zinc-blende GeSi in F-43m, K on Ge's site | DD-RSH-CAM | minimum K–Si interatomic distance in charge state 0: 2.79 Å | Δr(K) from the lattice site, q = 0: 1.37 Å